Computed values

A neutral Cu vacancy in Pt2CuZn (R-3m) (36-atom simulation cell) was studied in WC, where its N(E) within ~0.4 eV of E_F equals 0.476 states/eV per atom. Ti5VAu2 (P-4m2) was studied in r2SCAN, where its lattice parameter a equals 5.044 Å and its lattice parameter c equals 5.030 Å. Within r²SCAN+D3(BJ), a neutral Sn vacancy in Au2In6Sn (P-3m1) (36-atom simulation cell, with respect to the elemental phases) (remark: doubtful: it includes the strain energy of another functional's geometry) is found to have an energy of formation of 0.79 eV. Within PBEsol, Pd-site Co in a sheet of FePd2O6 (substitution level 1/8) is found to have a work function φ of 6.86 eV. Sc4Pd3Zn (P4/mmm) was studied in SG4, where its N(E) within ~0.4 eV of E_F equals 0.726 states/eV per atom. Within r²SCAN+rVV10, Ag4Cu8O15F (P1) is found to have a N(E) within ~0.4 eV of E_F of 0.415 states/eV per atom. Within PBEsol, RuCoNi2 (R-3m) is found to have an E_f of 0.14 eV atom⁻¹. Within r2SCAN, a neutral Mn vacancy in a sheet of MnAsSe4 (36-atom simulation cell) is found to have a z_max − z_min of the atomic positions of 3.000 Å, an average outward relaxation of the first-neighbor shell around the defect of 0.154 Å and a maximum change in position of a host atom of 0.251 Å. A (100)-oriented surface of ZrCu2Si2 (I4/mmm) (film thickness 11.2 Å) was studied in LDA (remark: doubtful: it includes the strain energy of another functional's geometry), where its surface formation energy equals 2.06 J/m². A neutral Co vacancy in Hf3Co (Cmcm) (supercell of 24 atoms, under cobalt-rich conditions) was studied in r2SCAN, where its energy of formation equals 1.38 eV. A (10-10)-oriented surface of C14 NbMn2 (film thickness 12.4 Å) was studied in PBEsol, where its N(E) within ~0.2 eV of E_F equals 1.494 states/eV per atom. Within r2SCAN, MgZn2F6 (P-31m) is found to have an E_f of -2.97 eV atom⁻¹. Within r²SCAN+D3(BJ), a (10-11)-oriented surface of CaHfO3 (R-3) (film thickness 9.1 Å) is found to have a calculated minimum direct energy gap of 4.205 eV. Within r²SCAN+D4, Cl substituting for N in w-BN (P63mc) (1 in 36) is found to have a M_tot per cell of 1.917 μB and a largest on-site spin moment of 0.162 μB. A 2D slab of Ga3TeSeS (Cm) (1L) was studied in r2SCAN, where its calculated minimum direct energy gap equals 1.892 eV. Within PBEsol, a (001)-cut slab of VW (~9 Å slab cut parallel to the {110} planes of the cubic parent structure) is found to have a N(E) within ~0.2 eV of E_F of 0.909 states/eV per atom.